Relaxed structures from a DFT study of a Si vacancy near the interface of pseudomorphic Si on Si0.75Ge0.25(001)

They can include metastable forms and reference structures, such as a clean host or a free molecule. Learned potentials proposed many of the starting structures, and made any amorphous part.

A periodic cell (Ge30Si209), relaxed in HSE06:
239
Lattice="12.287 0 0 0 12.287 0 0 0 32.6992" pbc="T T T"
Si 7.99 0.602 0.695
Si 11.671 1.871 0.702
Si 3.065 3.059 0.717
Si 6.742 4.325 0.696
Ge 10.44 5.524 0.729
Si 1.846 6.746 0.716
Si 5.521 7.999 0.711
Ge 9.206 9.219 0.723
Ge 0.634 10.403 0.699
Si 4.31 11.671 0.72
Ge 0.012 0.025 2.095
Si 3.692 1.224 2.082
Ge 7.377 2.462 2.087
Si 11.067 3.66 2.117
Si 2.425 4.894 2.061
Si 6.164 6.165 2.054
Si 9.844 7.379 2.131
Si 1.242 8.557 2.114
Si 4.903 9.828 2.088
Si 8.55 11.079 2.096
Ge 4.287 5.546 3.431
Si 7.985 6.769 3.436
Si 1.884 0.615 3.468
Si 5.518 1.808 3.459
Si 9.245 3.046 3.488
Si 0.606 4.316 3.461
Si 11.692 7.971 3.486
Si 3.07 9.22 3.464
Si 6.73 10.446 3.462
Ge 10.401 11.673 3.507
Si 6.139 -0.001 4.837
Si 3.644 7.385 4.83
Si 7.362 8.59 4.782
Si 11.084 9.803 4.842
Si 2.496 11.076 4.82
Si 9.799 1.244 4.911
Ge 1.219 2.458 4.865
Ge 4.912 3.657 4.867
Ge 8.611 4.919 4.853
Si 0.004 6.134 4.857
Si 7.941 0.629 6.236
Si 10.478 5.513 6.25
Si 1.844 6.743 6.214
Ge 5.529 7.949 6.192
Ge 9.217 9.156 6.196
Ge 0.644 10.474 6.232
Si 4.301 11.722 6.2
Si 11.64 1.844 6.267
Si 3.058 3.079 6.275
Si 6.764 4.286 6.254
Si 0.019 0.051 7.648
Si 3.691 1.243 7.609
Si 7.358 2.46 7.613
Si 11.063 3.684 7.632
Si 2.458 4.923 7.61
Si 6.127 6.099 7.611
Si 9.803 7.309 7.612
Si 1.232 8.572 7.575
Ge 4.924 9.865 7.587
Ge 8.593 11.045 7.625
Si 1.87 0.687 9.008
Si 5.516 1.873 8.976
Si 9.204 3.054 8.972
Si 0.63 4.312 8.985
Si 4.3 5.489 8.981
Si 7.961 6.695 8.961
Ge 11.664 7.988 8.974
Ge 3.045 9.22 8.998
Si 6.746 10.386 9.03
Si 10.473 11.68 8.979
Ge 6.174 0.011 10.339
Si 9.845 1.219 10.312
Si 8.556 4.881 10.325
Si 2.394 11.1 10.336
Si 1.319 2.554 10.404
Si 4.913 3.687 10.387
Si 0.023 6.131 10.351
Ge 3.689 7.315 10.417
Ge 7.313 8.482 10.443
Si 11.027 9.851 10.357
Si 8.059 0.593 11.709
Ge 11.713 1.835 11.69
Si 6.764 4.26 11.74
Ge 10.41 5.56 11.671
Si 9.203 9.218 11.727
Si 0.577 10.472 11.693
Ge 4.258 11.683 11.717
Si 1.798 6.765 11.773
Si 3.121 3.241 11.871
Si 5.483 7.749 11.945
Si 7.448 2.422 13.029
Si 1.195 8.652 13.03
Si 3.666 1.283 13.092
Ge 11.072 3.712 13.098
Si 9.765 7.385 13.068
Ge 4.898 9.765 13.131
Si 8.61 11.048 13.082
Si 0.008 12.266 13.092
Si 2.538 5.172 13.338
Si 6.062 5.812 13.398
Si 1.852 0.594 14.425
Ge 5.581 1.857 14.421
Ge 11.632 8.019 14.429
Si 10.448 11.662 14.428
Si 9.201 3.102 14.456
Si 0.652 4.348 14.455
Si 7.977 6.714 14.463
Si 2.988 9.184 14.454
Si 6.784 10.439 14.457
Si 5.109 3.963 15.494
Si 3.523 7.167 15.542
Ge 9.834 1.236 15.809
Ge 1.276 2.479 15.8
Si 8.645 4.928 15.836
Si 7.349 8.568 15.786
Si 11.022 9.862 15.824
Si 2.435 11.051 15.797
Si 6.158 12.262 15.818
Ge 12.259 6.141 15.859
Si 3.232 3.236 16.98
Si 5.425 7.871 16.978
Si 6.783 4.32 17.12
Si 4.29 11.669 17.128
Si 7.968 0.597 17.184
Si 11.696 1.863 17.195
Si 10.424 5.519 17.226
Si 1.862 6.773 17.157
Si 9.183 9.203 17.158
Si 0.594 10.465 17.156
Si 3.738 1.317 18.396
Si 4.876 9.761 18.41
Si 0.005 0.014 18.521
Si 7.366 2.465 18.49
Si 11.067 3.685 18.547
Si 2.493 4.927 18.473
Si 6.127 6.15 18.459
Si 9.815 7.383 18.528
Si 1.229 8.623 18.495
Si 8.59 11.041 18.518
Si 1.886 0.671 19.795
Si 5.53 1.853 19.838
Si 0.65 4.304 19.846
Si 4.311 5.537 19.846
Si 7.957 6.769 19.846
Si 3.074 9.22 19.838
Si 6.72 10.4 19.81
Si 9.205 3.073 19.861
Si 11.677 7.99 19.852
Si 10.441 11.672 19.861
Si 9.819 1.227 21.209
Si 1.244 2.465 21.2
Si 4.917 3.692 21.201
Si 8.587 4.923 21.198
Si 0.016 6.147 21.197
Si 3.689 7.379 21.2
Si 7.357 8.602 21.207
Si 11.065 9.833 21.208
Si 2.481 11.095 21.164
Si 6.127 12.268 21.168
Si 7.971 0.598 22.541
Si 11.676 1.847 22.546
Si 10.446 5.532 22.541
Si 0.633 10.467 22.533
Si 3.078 3.079 22.56
Si 6.755 4.3 22.56
Si 1.849 6.767 22.558
Si 5.523 7.989 22.564
Si 9.212 9.217 22.552
Si 4.303 11.68 22.551
Si 0.004 0.007 23.904
Si 3.689 1.234 23.91
Si 7.367 2.447 23.902
Si 11.058 3.69 23.901
Si 2.459 4.922 23.912
Si 6.142 6.144 23.915
Si 9.832 7.372 23.903
Si 1.237 8.62 23.899
Si 4.913 9.836 23.911
Si 8.598 11.057 23.909
Si 1.844 0.621 25.263
Si 5.529 1.842 25.267
Si 9.214 3.065 25.254
Si 0.613 4.306 25.261
Si 4.3 5.531 25.269
Si 7.99 6.756 25.262
Si 11.676 7.997 25.253
Si 3.072 9.224 25.266
Si 6.757 10.444 25.266
Si 10.445 11.676 25.259
Si 6.142 0 26.622
Si 9.831 1.23 26.619
Si 1.229 2.464 26.619
Si 4.915 3.686 26.62
Si 8.599 4.908 26.614
Si 0 6.152 26.614
Si 3.685 7.377 26.617
Si 7.375 8.599 26.617
Si 11.059 9.834 26.616
Si 2.457 11.066 26.62
Si 7.985 0.615 27.974
Si 11.675 1.848 27.976
Si 3.073 3.075 27.976
Si 6.756 4.297 27.976
Si 10.442 5.527 27.968
Si 1.843 6.763 27.972
Si 5.531 7.984 27.969
Si 9.216 9.218 27.973
Si 0.615 10.447 27.972
Si 4.298 11.676 27.978
Si 0.004 0.003 29.328
Si 3.686 1.233 29.335
Si 7.368 2.455 29.334
Si 11.059 3.69 29.336
Si 2.459 4.92 29.328
Si 6.136 6.14 29.328
Si 9.823 7.368 29.323
Si 1.231 8.605 29.329
Si 4.918 9.826 29.323
Si 8.601 11.062 29.331
Si 1.845 0.615 30.69
Si 5.526 1.844 30.698
Si 9.211 3.069 30.688
Si 0.621 4.304 30.687
Si 4.296 5.531 30.693
Si 7.976 6.758 30.678
Si 11.67 7.98 30.672
Si 3.082 9.21 30.684
Si 6.754 10.446 30.683
Si 10.448 11.681 30.681
Si 1.23 2.46 32.046
Si 8.574 4.912 32.03
Si 0.018 6.153 32.038
Si 7.343 8.594 32.032
Si 11.054 9.825 32.01
Si 2.497 11.061 32.031
Si 6.144 12.283 32.05
Si 9.834 1.229 32.051
Si 4.901 3.687 32.055
Si 3.683 7.372 32.057

A periodic cell (Ge30Si209, charge -1, net moment 1 μB), relaxed in HSE06:
239
Lattice="12.287 0 0 0 12.287 0 0 0 32.6992" pbc="T T T"
Si 7.986 0.595 0.694
Si 11.668 1.864 0.702
Si 3.061 3.053 0.718
Si 6.738 4.319 0.695
Ge 10.435 5.514 0.726
Si 1.842 6.739 0.715
Si 5.517 7.992 0.71
Ge 9.202 9.211 0.721
Ge 0.632 10.396 0.698
Si 4.306 11.666 0.72
Ge 0.006 0.015 2.095
Si 3.687 1.216 2.083
Ge 7.37 2.454 2.087
Si 11.06 3.65 2.116
Si 2.418 4.885 2.062
Si 6.156 6.156 2.053
Si 9.835 7.366 2.126
Si 1.235 8.546 2.113
Si 4.896 9.819 2.087
Si 8.544 11.07 2.093
Ge 4.28 5.533 3.433
Si 7.977 6.756 3.434
Si 1.878 0.601 3.469
Si 5.513 1.794 3.462
Si 9.238 3.033 3.487
Si 0.598 4.302 3.461
Si 11.682 7.952 3.478
Si 3.064 9.206 3.461
Si 6.724 10.433 3.459
Ge 10.396 11.657 3.504
Si 3.635 7.37 4.832
Si 7.35 8.575 4.78
Si 11.069 9.778 4.832
Si 2.487 11.057 4.817
Si 6.134 12.268 4.837
Si 9.79 1.226 4.907
Ge 1.208 2.441 4.867
Ge 4.902 3.641 4.87
Ge 8.599 4.904 4.851
Si 12.279 6.118 4.857
Si 7.938 0.604 6.237
Si 10.464 5.496 6.248
Si 1.833 6.722 6.214
Ge 5.52 7.93 6.194
Ge 9.204 9.137 6.194
Ge 0.63 10.438 6.216
Si 4.295 11.698 6.196
Si 11.626 1.823 6.265
Si 3.048 3.057 6.277
Si 6.756 4.267 6.256
Si 12.283 0.006 7.624
Si 3.68 1.214 7.602
Si 7.352 2.435 7.608
Si 11.044 3.665 7.628
Si 2.444 4.902 7.61
Si 6.117 6.079 7.613
Si 9.786 7.291 7.613
Si 1.22 8.548 7.576
Ge 4.913 9.842 7.593
Ge 8.582 11.017 7.635
Si 1.843 0.623 8.97
Si 5.512 1.843 8.964
Si 9.189 3.037 8.977
Si 0.609 4.287 8.977
Si 4.29 5.463 8.981
Si 7.946 6.676 8.968
Ge 11.648 7.964 8.972
Ge 3.036 9.186 9.003
Si 6.735 10.356 9.042
Si 10.466 11.65 8.987
Si 9.831 1.195 10.312
Si 1.279 2.475 10.336
Si 8.53 4.862 10.336
Si 2.385 11.066 10.336
Ge 6.161 12.272 10.343
Si 4.899 3.646 10.369
Si 0.009 6.112 10.351
Ge 3.674 7.281 10.425
Si 11.029 9.823 10.373
Ge 7.292 8.452 10.467
Si 8.047 0.577 11.71
Ge 11.699 1.808 11.686
Ge 10.392 5.542 11.675
Si 9.195 9.199 11.736
Si 0.591 10.421 11.716
Ge 4.251 11.645 11.725
Si 3.061 3.132 11.762
Si 6.729 4.249 11.752
Si 1.793 6.694 11.775
Si 5.457 7.712 11.978
Si 7.43 2.41 13.025
Si 3.656 1.255 13.071
Ge 11.064 3.693 13.103
Si 9.752 7.37 13.085
Si 1.235 8.596 13.06
Si 8.608 11.039 13.086
Si 0.014 12.243 13.091
Si 2.565 4.991 13.196
Ge 4.891 9.741 13.152
Si 6.002 5.77 13.455
Si 1.851 0.594 14.427
Ge 5.552 1.892 14.413
Si 9.183 3.103 14.448
Si 0.674 4.337 14.402
Ge 11.637 8.011 14.432
Si 10.45 11.66 14.429
Si 7.946 6.718 14.476
Si 3.016 9.154 14.518
Si 6.781 10.447 14.465
Si 5.101 4.055 15.433
Si 3.685 7.207 15.659
Si 6.15 0.004 15.807
Ge 9.836 1.245 15.804
Ge 1.281 2.494 15.784
Si 8.662 4.943 15.836
Ge 0.047 6.142 15.838
Si 7.359 8.591 15.811
Si 11.041 9.867 15.827
Si 2.449 11.057 15.796
Si 3.238 3.288 16.952
Si 6.775 4.365 17.099
Si 5.458 7.982 17.079
Si 4.295 11.702 17.136
Si 7.965 0.622 17.178
Si 11.704 1.881 17.186
Si 10.47 5.539 17.2
Si 1.92 6.828 17.158
Si 9.202 9.226 17.161
Si 0.61 10.482 17.161
Si 3.745 1.364 18.377
Si 0.015 0.036 18.516
Si 7.362 2.503 18.473
Si 11.079 3.706 18.538
Si 2.502 4.964 18.467
Si 6.148 6.191 18.473
Si 9.839 7.395 18.519
Si 1.238 8.641 18.506
Si 4.912 9.84 18.472
Si 8.599 11.07 18.519
Si 1.898 0.702 19.786
Si 5.537 1.884 19.832
Si 9.209 3.099 19.848
Si 0.661 4.328 19.839
Si 4.324 5.563 19.845
Si 7.982 6.788 19.85
Si 3.083 9.255 19.848
Si 6.747 10.458 19.849
Si 11.686 8.017 19.858
Si 10.451 11.699 19.86
Si 6.144 0.03 21.188
Si 9.825 1.255 21.204
Si 1.252 2.489 21.196
Si 4.926 3.719 21.201
Si 8.602 4.943 21.202
Si 0.024 6.167 21.196
Si 3.698 7.404 21.199
Si 7.374 8.626 21.21
Si 11.067 9.857 21.211
Si 2.486 11.126 21.166
Si 11.684 1.869 22.543
Si 10.459 5.549 22.544
Si 0.638 10.492 22.533
Si 7.985 0.634 22.554
Si 3.087 3.099 22.558
Si 6.766 4.321 22.561
Si 1.858 6.786 22.556
Si 5.535 8.009 22.562
Si 9.221 9.239 22.56
Si 4.311 11.706 22.553
Si 0.006 0.028 23.904
Si 3.693 1.254 23.913
Si 7.377 2.475 23.913
Si 11.067 3.707 23.904
Si 2.465 4.94 23.911
Si 6.149 6.163 23.914
Si 9.84 7.39 23.905
Si 1.242 8.639 23.895
Si 4.919 9.856 23.908
Si 8.601 11.08 23.913
Si 1.847 0.637 25.263
Si 5.535 1.859 25.269
Si 9.224 3.085 25.262
Si 0.621 4.32 25.263
Si 4.307 5.545 25.268
Si 7.997 6.771 25.263
Si 11.684 8.011 25.254
Si 3.078 9.238 25.262
Si 6.76 10.46 25.267
Si 10.45 11.693 25.262
Si 6.143 0.013 26.623
Si 9.834 1.243 26.623
Si 1.232 2.476 26.621
Si 4.918 3.699 26.622
Si 8.604 4.923 26.619
Si 0.004 6.163 26.615
Si 3.688 7.389 26.615
Si 7.378 8.612 26.617
Si 11.061 9.846 26.616
Si 2.459 11.077 26.618
Si 7.987 0.623 27.975
Si 11.678 1.856 27.978
Si 3.076 3.083 27.977
Si 6.759 4.306 27.976
Si 10.447 5.537 27.971
Si 1.847 6.77 27.972
Si 5.533 7.992 27.968
Si 9.219 9.226 27.973
Si 0.618 10.455 27.972
Si 4.3 11.683 27.978
Si 0.004 0.008 29.328
Si 3.685 1.238 29.336
Si 7.367 2.46 29.334
Si 11.059 3.695 29.337
Si 2.458 4.925 29.328
Si 6.135 6.146 29.327
Si 9.824 7.375 29.324
Si 1.231 8.61 29.328
Si 4.917 9.831 29.322
Si 8.601 11.067 29.331
Si 1.844 0.616 30.69
Si 5.525 1.845 30.698
Si 9.21 3.069 30.687
Si 0.622 4.305 30.687
Si 4.295 5.532 30.693
Si 7.976 6.759 30.677
Si 11.67 7.981 30.672
Si 3.082 9.21 30.683
Si 6.753 10.446 30.682
Si 10.448 11.681 30.681
Si 1.227 2.458 32.046
Si 8.569 4.909 32.028
Si 0.015 6.151 32.037
Si 7.339 8.592 32.03
Si 11.052 9.823 32.01
Si 2.494 11.059 32.03
Si 6.14 12.281 32.049
Si 9.83 1.227 32.05
Si 4.897 3.685 32.055
Si 3.679 7.37 32.057

A periodic cell (Ge30Si209, charge -2), relaxed in HSE06:
239
Lattice="12.287 0 0 0 12.287 0 0 0 32.6992" pbc="T T T"
Si 7.979 0.599 0.694
Si 11.662 1.864 0.703
Si 3.056 3.055 0.722
Si 6.733 4.322 0.696
Ge 10.43 5.515 0.726
Si 1.836 6.738 0.717
Si 5.512 7.994 0.711
Ge 9.198 9.213 0.721
Ge 0.628 10.397 0.7
Si 4.3 11.668 0.724
Ge 12.283 0.014 2.097
Si 3.675 1.218 2.088
Ge 7.36 2.457 2.087
Si 11.05 3.651 2.117
Si 2.407 4.885 2.068
Si 6.146 6.158 2.056
Si 9.824 7.366 2.125
Si 1.224 8.544 2.115
Si 4.886 9.82 2.089
Si 8.533 11.072 2.091
Ge 4.269 5.537 3.438
Si 7.965 6.761 3.434
Si 1.861 0.608 3.474
Si 5.501 1.802 3.464
Si 9.226 3.038 3.489
Si 0.583 4.304 3.467
Si 11.666 7.952 3.481
Si 3.051 9.207 3.462
Si 6.714 10.437 3.46
Ge 10.38 11.659 3.503
Si 3.619 7.375 4.838
Si 7.335 8.579 4.784
Si 11.041 9.776 4.831
Si 2.467 11.058 4.815
Si 6.123 12.275 4.834
Si 9.775 1.228 4.906
Ge 1.182 2.444 4.879
Ge 4.886 3.647 4.877
Ge 8.583 4.911 4.852
Si 12.258 6.119 4.864
Si 7.928 0.607 6.237
Si 1.811 6.729 6.216
Ge 5.505 7.936 6.2
Ge 9.182 9.136 6.208
Ge 0.598 10.445 6.205
Si 4.279 11.705 6.184
Si 11.592 1.833 6.283
Si 3.025 3.066 6.281
Si 6.741 4.277 6.259
Si 10.439 5.503 6.26
Si 12.25 0.003 7.624
Si 3.662 1.214 7.592
Si 7.344 2.442 7.602
Si 2.418 4.911 7.618
Si 6.099 6.085 7.623
Si 9.751 7.289 7.635
Si 1.185 8.561 7.565
Ge 4.899 9.86 7.586
Ge 8.56 11.022 7.645
Si 10.995 3.676 7.654
Si 5.502 1.849 8.936
Si 1.817 0.621 8.951
Si 9.131 3.07 9.026
Si 0.571 4.298 8.981
Si 4.267 5.47 8.983
Si 7.915 6.67 9.007
Ge 11.621 7.972 8.976
Ge 3.004 9.214 8.969
Si 10.438 11.654 9.006
Si 6.714 10.36 9.053
Ge 6.153 0.009 10.332
Si 9.799 1.21 10.325
Si 1.244 2.463 10.31
Si 4.911 3.64 10.345
Si 2.367 11.078 10.33
Si 8.4 4.862 10.437
Si 12.241 6.118 10.362
Ge 3.651 7.331 10.382
Si 10.998 9.819 10.394
Ge 7.24 8.452 10.492
Si 8.016 0.616 11.73
Ge 11.682 1.815 11.685
Si 3.052 3.104 11.68
Ge 10.329 5.552 11.699
Si 1.781 6.7 11.727
Si 0.582 10.415 11.717
Ge 4.237 11.691 11.706
Si 9.156 9.187 11.759
Si 6.535 4.376 11.904
Si 5.384 7.715 12
Si 7.408 2.486 13.019
Si 2.767 5.015 13.048
Si 3.665 1.285 13.063
Ge 11.137 3.729 13.11
Si 9.608 7.338 13.14
Si 1.219 8.578 13.057
Ge 4.886 9.791 13.101
Si 8.592 11.055 13.087
Si 0.014 12.247 13.086
Si 5.204 5.841 13.781
Si 1.866 0.6 14.415
Ge 5.572 1.865 14.438
Si 9.211 3.134 14.432
Si 0.838 4.371 14.354
Ge 11.588 7.991 14.409
Si 10.45 11.663 14.424
Si 7.679 6.67 14.461
Si 3.032 9.192 14.487
Si 6.777 10.431 14.468
Si 5.08 3.933 15.572
Si 3.911 7.296 15.584
Ge 9.842 1.26 15.789
Ge 1.314 2.502 15.772
Si 8.633 4.971 15.803
Ge 0.106 6.14 15.792
Si 7.411 8.591 15.814
Si 11.068 9.866 15.815
Si 2.469 11.068 15.79
Si 6.167 12.268 15.809
Si 3.252 3.204 17.024
Si 2.05 6.784 17.049
Si 6.809 4.319 17.136
Si 10.494 5.531 17.144
Si 5.546 8.034 17.131
Si 0.642 10.471 17.147
Si 4.319 11.687 17.145
Si 7.985 0.616 17.177
Si 11.724 1.882 17.162
Si 9.242 9.234 17.158
Si 3.758 1.315 18.425
Si 1.322 8.6 18.437
Si 0.04 0.031 18.501
Si 7.4 2.482 18.505
Si 11.097 3.708 18.514
Si 2.539 4.95 18.455
Si 6.185 6.178 18.474
Si 9.884 7.384 18.49
Si 4.943 9.854 18.508
Si 8.632 11.071 18.518
Si 1.909 0.673 19.805
Si 0.682 4.33 19.819
Si 4.354 5.556 19.842
Si 8.026 6.777 19.838
Si 11.749 7.996 19.809
Si 5.564 1.864 19.851
Si 9.249 3.085 19.855
Si 3.106 9.243 19.851
Si 6.786 10.463 19.862
Si 10.483 11.697 19.855
Si 6.174 0.021 21.208
Si 9.862 1.246 21.211
Si 1.272 2.487 21.186
Si 4.949 3.71 21.201
Si 8.632 4.934 21.199
Si 0.05 6.161 21.184
Si 3.722 7.392 21.198
Si 7.408 8.613 21.202
Si 11.111 9.837 21.179
Si 2.497 11.103 21.179
Si 11.713 1.866 22.547
Si 10.485 5.546 22.54
Si 9.26 9.228 22.542
Si 0.653 10.475 22.539
Si 8.017 0.63 22.561
Si 3.105 3.093 22.554
Si 6.791 4.316 22.557
Si 1.879 6.777 22.553
Si 5.562 8.001 22.556
Si 4.329 11.692 22.556
Si 0.026 0.019 23.905
Si 3.709 1.246 23.91
Si 7.398 2.471 23.914
Si 11.087 3.703 23.904
Si 2.482 4.931 23.91
Si 6.169 6.155 23.911
Si 9.862 7.383 23.901
Si 1.258 8.624 23.899
Si 4.94 9.843 23.907
Si 8.632 11.067 23.905
Si 1.865 0.629 25.264
Si 5.551 1.853 25.265
Si 9.242 3.084 25.262
Si 0.637 4.315 25.265
Si 4.323 5.539 25.265
Si 8.015 6.767 25.26
Si 11.699 8.003 25.258
Si 3.095 9.229 25.262
Si 6.783 10.452 25.26
Si 10.469 11.688 25.263
Si 6.158 0.005 26.617
Si 9.846 1.239 26.622
Si 1.243 2.469 26.621
Si 4.929 3.692 26.619
Si 8.616 4.921 26.619
Si 0.015 6.157 26.618
Si 3.7 7.381 26.616
Si 7.391 8.606 26.616
Si 11.075 9.84 26.617
Si 2.473 11.069 26.618
Si 7.996 0.62 27.974
Si 11.687 1.852 27.978
Si 3.086 3.079 27.976
Si 6.768 4.303 27.975
Si 10.456 5.533 27.973
Si 1.857 6.766 27.974
Si 5.543 7.989 27.967
Si 9.229 9.224 27.974
Si 0.63 10.451 27.973
Si 4.312 11.679 27.975
Si 0.01 0.004 29.329
Si 3.691 1.234 29.334
Si 7.371 2.456 29.333
Si 11.063 3.691 29.338
Si 2.463 4.92 29.329
Si 6.14 6.142 29.327
Si 9.829 7.372 29.325
Si 1.237 8.606 29.33
Si 4.923 9.827 29.322
Si 8.605 11.064 29.331
Si 1.847 0.614 30.691
Si 5.526 1.844 30.698
Si 9.211 3.067 30.687
Si 0.624 4.303 30.688
Si 4.297 5.531 30.694
Si 7.978 6.758 30.677
Si 11.673 7.98 30.674
Si 3.085 9.209 30.684
Si 6.755 10.446 30.683
Si 10.45 11.68 30.681
Si 1.224 2.456 32.048
Si 8.566 4.908 32.027
Si 0.012 6.148 32.038
Si 7.336 8.591 32.031
Si 11.05 9.822 32.01
Si 2.492 11.058 32.032
Si 6.136 12.281 32.05
Si 9.827 1.226 32.05
Si 4.894 3.684 32.056
Si 3.676 7.368 32.059

A periodic cell (Ge30Si209, charge +1, net moment 1 μB), relaxed in HSE06:
239
Lattice="12.287 0 0 0 12.287 0 0 0 32.6992" pbc="T T T"
Si 7.988 0.596 0.685
Si 11.669 1.865 0.692
Si 3.063 3.053 0.71
Si 6.74 4.321 0.687
Ge 10.437 5.516 0.716
Si 1.844 6.739 0.707
Si 5.519 7.993 0.703
Ge 9.204 9.213 0.711
Ge 0.634 10.396 0.689
Si 4.308 11.666 0.713
Si 6.16 6.159 2.043
Ge 0.01 0.016 2.08
Si 3.69 1.217 2.072
Ge 7.374 2.456 2.074
Si 11.064 3.653 2.102
Si 2.422 4.886 2.051
Si 9.839 7.369 2.112
Si 1.239 8.548 2.1
Si 4.901 9.82 2.077
Si 8.547 11.071 2.08
Si 5.518 1.797 3.446
Si 0.602 4.303 3.445
Ge 4.285 5.535 3.418
Si 7.982 6.76 3.419
Si 3.067 9.207 3.447
Si 6.73 10.436 3.446
Si 1.88 0.603 3.453
Si 9.243 3.037 3.469
Si 11.686 7.954 3.462
Ge 10.4 11.661 3.485
Ge 1.213 2.443 4.847
Ge 8.606 4.908 4.83
Si 12.284 6.12 4.836
Si 3.64 7.372 4.814
Si 7.359 8.579 4.765
Si 11.073 9.782 4.811
Si 2.491 11.061 4.799
Si 6.141 12.273 4.818
Si 9.8 1.231 4.884
Ge 4.909 3.644 4.851
Si 7.951 0.612 6.21
Si 11.634 1.824 6.245
Si 6.765 4.27 6.233
Si 10.471 5.498 6.226
Si 1.836 6.726 6.19
Ge 5.527 7.935 6.171
Ge 9.215 9.141 6.176
Ge 0.631 10.444 6.192
Si 4.3 11.703 6.171
Si 3.054 3.058 6.252
Si 1.223 8.554 7.546
Si 12.282 0.008 7.603
Si 3.688 1.217 7.577
Si 7.367 2.44 7.582
Si 11.047 3.667 7.604
Si 2.45 4.904 7.579
Si 6.131 6.084 7.585
Si 9.799 7.29 7.591
Ge 4.926 9.852 7.562
Ge 8.598 11.031 7.604
Si 1.854 0.608 8.938
Si 5.528 1.839 8.93
Si 0.618 4.289 8.948
Si 4.297 5.468 8.94
Si 7.959 6.682 8.944
Si 9.199 3.038 8.959
Ge 11.658 7.977 8.953
Ge 3.037 9.206 8.958
Si 6.748 10.384 9
Si 10.47 11.655 8.974
Si 9.824 1.198 10.3
Si 1.25 2.455 10.289
Si 4.928 3.655 10.314
Si 8.543 4.868 10.312
Si 0.004 6.104 10.322
Si 2.391 11.064 10.32
Ge 6.173 12.283 10.322
Ge 3.705 7.307 10.36
Ge 7.329 8.491 10.404
Si 11.037 9.829 10.36
Si 8.042 0.592 11.708
Ge 11.701 1.79 11.676
Si 3.105 3.026 11.676
Si 6.734 4.257 11.726
Ge 10.399 5.553 11.672
Si 1.819 6.764 11.719
Si 9.2 9.215 11.723
Si 0.598 10.423 11.702
Ge 4.262 11.644 11.694
Si 5.487 7.79 11.884
Si 2.269 4.822 12.919
Si 7.429 2.431 13.026
Si 3.661 1.215 13.078
Ge 11.056 3.681 13.074
Si 9.742 7.38 13.072
Si 1.221 8.604 13.067
Ge 4.913 9.761 13.126
Si 8.608 11.05 13.08
Si 0.011 12.232 13.089
Si 6.03 5.891 13.303
Si 1.844 0.579 14.427
Ge 5.55 1.878 14.414
Ge 11.621 8.016 14.431
Si 10.446 11.659 14.431
Si 9.184 3.102 14.46
Si 0.642 4.301 14.481
Si 7.93 6.732 14.472
Si 3.025 9.193 14.479
Si 6.785 10.458 14.463
Si 5.006 3.928 15.565
Ge 9.825 1.236 15.812
Ge 1.268 2.441 15.823
Si 8.631 4.943 15.827
Ge 0.021 6.159 15.848
Si 3.668 7.407 15.844
Si 7.373 8.608 15.81
Si 11.04 9.87 15.834
Si 2.448 11.058 15.812
Si 6.147 12.284 15.822
Si 3.185 3.221 17.045
Si 6.756 4.366 17.117
Si 4.294 11.694 17.149
Si 7.958 0.619 17.19
Si 11.678 1.861 17.21
Si 10.44 5.531 17.207
Si 1.88 6.793 17.214
Si 5.529 8.012 17.155
Si 9.207 9.226 17.173
Si 0.607 10.47 17.17
Si 3.73 1.316 18.438
Si 0.007 0.019 18.535
Si 7.349 2.494 18.489
Si 11.063 3.7 18.547
Si 2.487 4.938 18.518
Si 6.146 6.177 18.512
Si 9.832 7.392 18.531
Si 1.228 8.642 18.535
Si 4.91 9.858 18.516
Si 8.595 11.067 18.531
Si 1.876 0.677 19.823
Si 5.532 1.877 19.859
Si 9.198 3.096 19.862
Si 0.635 4.318 19.869
Si 4.316 5.556 19.876
Si 7.986 6.78 19.874
Si 11.674 8.009 19.879
Si 3.077 9.245 19.874
Si 6.753 10.461 19.877
Si 10.443 11.689 19.876
Si 6.143 0.027 21.215
Si 9.818 1.248 21.215
Si 1.239 2.479 21.218
Si 4.92 3.709 21.224
Si 8.598 4.934 21.223
Si 0.013 6.162 21.219
Si 3.691 7.398 21.224
Si 7.37 8.62 21.228
Si 11.058 9.851 21.229
Si 2.475 11.11 21.197
Si 7.984 0.631 22.573
Si 11.672 1.862 22.56
Si 3.077 3.093 22.574
Si 6.761 4.316 22.578
Si 10.451 5.543 22.566
Si 1.85 6.78 22.574
Si 5.531 8.004 22.58
Si 9.215 9.232 22.578
Si 0.626 10.48 22.555
Si 4.305 11.699 22.57
Si 12.285 0.021 23.919
Si 3.687 1.249 23.926
Si 7.373 2.471 23.928
Si 11.061 3.701 23.921
Si 2.459 4.934 23.925
Si 6.145 6.158 23.928
Si 9.833 7.384 23.922
Si 1.234 8.63 23.914
Si 4.915 9.851 23.923
Si 8.598 11.075 23.927
Si 1.841 0.632 25.273
Si 5.53 1.855 25.279
Si 9.219 3.081 25.275
Si 0.616 4.315 25.275
Si 4.302 5.541 25.278
Si 7.992 6.767 25.276
Si 11.678 8.005 25.268
Si 3.073 9.233 25.273
Si 6.757 10.457 25.278
Si 10.445 11.687 25.275
Si 6.14 0.01 26.631
Si 9.83 1.24 26.632
Si 1.228 2.472 26.629
Si 4.914 3.696 26.629
Si 8.6 4.92 26.628
Si 0 6.158 26.624
Si 3.685 7.385 26.623
Si 7.374 8.609 26.626
Si 11.058 9.841 26.626
Si 2.455 11.074 26.625
Si 7.984 0.62 27.98
Si 11.675 1.853 27.983
Si 3.074 3.08 27.981
Si 6.756 4.303 27.981
Si 10.444 5.533 27.977
Si 1.845 6.767 27.977
Si 5.53 7.99 27.973
Si 9.216 9.223 27.979
Si 0.616 10.452 27.977
Si 4.297 11.681 27.982
Si 0.004 0.006 29.33
Si 3.684 1.237 29.337
Si 7.365 2.458 29.336
Si 11.057 3.693 29.339
Si 2.458 4.923 29.33
Si 6.134 6.144 29.329
Si 9.823 7.373 29.326
Si 1.23 8.608 29.33
Si 4.915 9.83 29.323
Si 8.599 11.065 29.333
Si 1.844 0.615 30.688
Si 5.524 1.844 30.697
Si 9.209 3.068 30.686
Si 0.621 4.304 30.685
Si 4.295 5.531 30.692
Si 7.975 6.758 30.675
Si 11.67 7.98 30.67
Si 3.081 9.209 30.681
Si 6.752 10.445 30.68
Si 10.447 11.681 30.679
Si 9.831 1.227 32.044
Si 1.228 2.458 32.041
Si 4.898 3.685 32.05
Si 8.57 4.909 32.023
Si 0.017 6.151 32.032
Si 7.339 8.592 32.025
Si 11.053 9.823 32.004
Si 2.496 11.059 32.025
Si 6.141 12.281 32.044
Si 3.681 7.37 32.052
